Compound; Symmetry; Case; Method; Theoretical bandgap energy [eV]
orthorhombic ZrMnCu₂Te₄; Fmm2; -; WC; 0.68
tetragonal HgW₈; I4/mmm; uniaxial [001] strain of +1.2%; SG4; 0.00
tetragonal EuB₂; I4/mmm; using the EuC₂ cell parameters; HSE12s; 0.00
Al2AsSb; R3m; -0.5% uniaxial strain along [11-20]; hybrid DFT (HSE06); 1.13
CaRhF6; R-3; -; vdW-DF-cx; 0.00
Hf2TaSn; Cmcm; -; MS0; 0.00
Ti2CrN; R-3m; on the lattice of Zr2CrN; hybrid DFT (HSE06); 0.00
trigonal Al₂TiSr₃O₉; P3̄m1; (0001)-plane biaxial strain: +0.5%; DFT (r2SCAN); 0.00
orthorhombic ordered CaMg₀.₅Cd₀.₅O₂; Cmmm; -; LC-ωPBE; 8.79
rhombohedral GaScO₃; R3̄; -; optB86b-vdW; 4.31
orthorhombic AlZn₂PdBa; Imm2; P = 2 GPa; DFT (PBEsol); 0.00
hexagonal NbTi₂Si₃; P6̄m2; using the Ti₂NbAl₃ cell parameters; vdW-DF3-opt1; 0.00